monoclinic ZrO2, defect pair of Ta on the Zr site and Sr on the Zr site (Ta_Zr–Sr_Zr) / r²SCAN / complex binding energy (energy cost of separating the pair) for (Sr_Zr-Ta_Zr)′ from Sr_Zr′′ + Ta_Zr•: 0.51 eV / complex binding energy (energy cost of separating the pair) for (Sr_Zr-Ta_Zr)′′ from Sr_Zr′′ + Ta_Zr×: 0.20 eV
Ni3Pt5 (space group P4/mmm), (100) face, outermost layer Ni2Pt2, subsurface NiPt3 / r²SCAN / work function Φ: 4.7 eV
C4H8Cl2NpO3 (space group C2/c), (001) surface, ending in HCl over H / r2SCAN+rVV10 / computed band gap energy at the crystal face: 0.79 eV
MgCdO2 (space group R-3m), vacant O site (Va_O) / r2SCAN with HSE06 band edges (remark: further charges may be stable) / no-phonon line energy for hole trapping by the defect in charge state +1: 2.07 eV / relaxation energy E_rel (hole capture, initial charge +1): 0.70 eV / ⟨ħω⟩ (h⁺ capture, initial q = +1): 46 meV / lower bound on the Huang–Rhys factor S for hole capture in charge state +1: 15.0 / classical nonradiative hole-trapping barrier (defect charge +1 before capture): 0.68 eV / vertical emission energy for radiative hole capture by the +1 state: 1.38 eV
2H-WS2, Ge on the W site (Ge_W) / HSE (remark: further charges may be stable) / no-phonon line energy for hole trapping by the defect in charge state -2: 0.98 eV / relaxation energy E_rel (hole capture, initial charge -2): 0.05 eV / vertical emission energy for radiative hole capture by the -2 state: 0.93 eV / FWHM at 300 K of the luminescence from hole capture by a centre of charge -2: 0.11 eV
P2Te2O9 (space group Cc), N on the O site (N_O), site 4a at 0.48 0.11 0.39, in the growth that favours it most / r2SCAN with HSE06 band edges / E_form at the VBM (q = +3): 0.98 eV / E_form at the VBM (q = +2): 2.10 eV / E_form at the VBM (q = 0): 3.36 eV / E_form at the VBM (q = -1): 5.15 eV
ErHg3 (space group P63/mmc), (10-11) face, outermost layer 2 Hg, subsurface ErHg / r²SCAN / work function Φ: 4.1 eV
Ba7Sn(BO3)6 (space group R-3), (11-20) face, outermost layer half a plane of Ba2O2, subsurface Ba / r²SCAN / surface formation energy: 0.8 J/m^2
Na3VF6 (space group P21/c), (001) surface, ending in Na over F / r2SCAN+U / outward relaxation of surface Na atoms relative to the slab center: -0.31 Å
yavapaiite-type BaSn(PO4)2 / r²SCAN / ΔH_f: -2.6 eV atom⁻¹
TmCo3B2 (space group P6/mmm), (11-20) surface, ending in TmCoB2 over 2 Co / r²SCAN / work function Φ: 3.3 eV
PtS (space group P42/m), (101) surface, ending in Pt over 2 S / r²SCAN / surface formation energy: 1.1 J/m^2
InSeBr (space group C2/m) / HSE / computed energy band gap of an isolated layer: 3.21 eV
SrZn(CO3)2 (space group R-3), (01-12) face, outermost layer half a plane of O, subsurface C, O, half a plane of O and SrZn, from the bulk band edges / HSE / ionisation energy: 8.1 eV
C13H20N2O (space group P-1), self-trapped hole / r2SCAN+rVV10 / self-trapping energy: 0.20 eV / level position above the VBM: 0.53 eV / lattice distortion energy: 0.33 eV / migration barrier: 0.12 eV
α-GaN, defect pair of Si on the Ga site and Mg on the Ga site (Si_Ga–Mg_Ga) / HSE / complex binding energy (energy cost of separating the pair) for Fermi energy at the valence band edge: 0.44 eV / complex binding energy (energy cost of separating the pair) for Fermi energy at mid-gap: 0.57 eV / complex binding energy (energy cost of separating the pair) for Fermi energy at the conduction band edge: 0.57 eV / complex binding energy (energy cost of separating the pair) for neutral defects: 3.64 eV
YCr0.25Mn0.75O3 (space group Pnma), substitutionally disordered alloy / HSE / computed band gap: 1.9 eV
SbAsSe3 (space group P21/m), (012) face, outermost layer Se, subsurface Se and Sb / r2SCAN+rVV10 / surface formation energy: 0.1 J/m^2
LaPdSbO6 (space group P312), Pd vacancy / r2SCAN with HSE06 band edges (remark: further charges may be stable) / (-2/-4) charge transition level above the VBM: 2.02 eV / (-2/-4) charge transition level below the CBM: 1.53 eV
Sc5Sb3 (space group Pnma), (100) face, outermost layer 2 Sb, subsurface Sc / r²SCAN / work function Φ: 3.8 eV
La2RhAu (space group Amm2), (001) face, outermost layer La, subsurface Au / r²SCAN / work function Φ: 2.5 eV
Bi3GaS6 (space group Cmc21), Ga on Bi's site, site 8b at 0.19 0.4 0.07, in the growth that favours it most / r2SCAN+rVV10 with HSE06 band edges / defect formation energy E^f for a mid-gap Fermi level: 0.33 eV
CuC3NH4I (space group P-1), vacant N site (Va_N), in equilibrium with the phases into which the crystal would decompose / r2SCAN+rVV10 with HSE06 band edges / E_form at the VBM (q = 0): 0.52 eV / E_form at the VBM (q = -1): 1.79 eV
C7H7MnN7O (space group Cc), (010) face, outermost layer N, subsurface H, N (out of CN), H (out of CH2), HN (out of CHN), C (out of CHN), CH (out of CH2), C (out of CN), 2 H, C and N / r2SCAN+rVV10 / local moment on the manganese atoms nearest the surface: 3.92 μB